DFT results

r2SCAN predicts that Hf2ZrV9 (R-3m) has a mean Bader basin volume V_Bader of Hf of 16.8 Å^3, a mean Bader basin volume V_Bader of Zr of 15.9 Å^3 and a mean Bader basin volume V_Bader of V of 16.1 Å^3.
HSE06 predicts that Sr3CaPa2P6 (C2/m) has a calculated smallest direct band-gap energy Eg,dir of 1.62 eV, a calculated Eg^SOC of 1.45 eV and a calculated lowest direct bandgap including spin-orbit interaction of 1.59 eV.
r2SCAN gives Na4H3Cl (R-3m) a me* (DOS) of 1.4 m₀, a 300 K effective density of conduction-band states NC of 4.1e+19 cm^-3, an energy of the next conduction band above the lowest one of 0.62 eV, a hole eff. mass of 3.6 m₀, an effective hole mass for density of states calculations of 14 m₀ and a VB effective density of states at room temperature of 1.3e+21 cm^-3.
r2SCAN gives Nb2Ni3Ge (P6_3/mmc) an Im ε_inter at ħω = 0.5 eV of 63, an Im ε_inter at ħω = 0.75 eV of 51, an Im ε_inter at ħω = 1 eV of 53, an Im ε_inter at ħω = 1.25 eV of 47, an Im ε_inter at ħω = 1.5 eV of 36 and an Im ε_inter at ħω = 2 eV of 24.
r2SCAN+rVV10 predicts that Rb2Ba6Sb5HO (I4/mcm) has a formation energy of -1.3 eV atom⁻¹.
r2SCAN predicts that CaB9N (R-3m) has an effective mass of electrons in the (001) plane of 0.61 m₀ and a me* along c of 0.55 m₀.
r2SCAN+rVV10 shifted to the HSE06 gap gives Cs3YSb2 (Ibam) a calculated E_onset − Eg of 0.36 eV, a direct optical absorption onset E_onset at 10 μm⁻¹ of 2.24 eV, a direct-transition absorption coefficient α(589 nm) of 4.7 per μm and a photovoltaic efficiency limit of a 0.5 μm film from direct optical transitions of 20.5 %.
r2SCAN predicts that Y4ScMg5 (P4/mmm) has an incompressibility of 46 GPa.
r2SCAN predicts that Hf9Mo4B (P63/mmc) has an Im ε_inter at ħω = 3 eV of 20 and an Im ε_inter at ħω = 5 eV of 9.0.
r2SCAN gives Ni3RhGe2 (Pmc2_1) a g(EF) of 0.31 per eV per atom.
r2SCAN+rVV10 gives CsAcCdTe3 (Cmcm) a calculated lowest direct bandgap including spin-orbit interaction of 1.85 eV.
r2SCAN gives Mg8Pd2Si (C2/m) an ε1 at 633 nm of -13 and an imaginary part of the relative permittivity at 633 nm of 24.
r2SCAN+SOC gives CdIn4P4S (R3m) an Eg (r2SCAN+SOC) of 0.93 eV.
r2SCAN+rVV10 gives BSeS (P-1) a B–S nearest-neighbor distance of 1.82 Å and a B–Se nearest-neighbor distance of 1.92 Å.
r2SCAN gives Nb2Co3Ir3 (Pmmm) a product of resistivity and electron mean free path along the least favourable axis of 24.3 ×10⁻¹⁶ Ω m².
r2SCAN gives Y3Ir2PdIn3 (P-62m) a CIELAB lightness of 76, a CIELAB a* (+ red, − green) of -3, a CIELAB b* of -1 and a C*ab of 4.
r2SCAN gives VRu (P2/m) a Fermi-level DOS projected onto V 3d orbitals (per eV per V atom) of 0.57 and a Fermi-level DOS projected onto Ru 4d orbitals (per eV per Ru atom) of 0.26.
r2SCAN gives SrSc2Ni9 (R-3m) a slope of ln(magnetic moment) vs. ln(volume) of 1.94 and a bulk modulus (K) of 143 GPa.
r2SCAN gives the Mössbauer signal from 99Ru nuclei in Hf6FeRu5 (Immm) a mean isomer shift δ with respect to metallic ruthenium of -0.06 mm/s.
r2SCAN+SOC predicts that K2ZrCl4F2 (C2/m) has an Eg (r2SCAN+SOC) of 4.07 eV.
r2SCAN+rVV10 gives Rb2TlTeSe (P21/m) a Drude plasma frequency of 2.55 eV, a √⟨v_F²⟩ of 8.81 ×10⁵ m/s, a resistivity–mean free path product (ρλ) of 66.3 ×10⁻¹⁶ Ω m², a lowest plasma frequency ωp of 0.09 eV, a largest principal value of ωp of 4.42 eV and a product of resistivity and electron mean free path along the most favourable axis of 22.2 ×10⁻¹⁶ Ω m².
r2SCAN predicts that Sr3SF3 (R-3) has a formation energy of -3.4 eV atom⁻¹.
HSE06 gives Tl3Sc2US6 (C2/m) a calculated E_gap of 0.9 eV.
r2SCAN+U gives MgCrO3 (Pnma) a saturation magnetisation μ_0M_s of 0.50 T.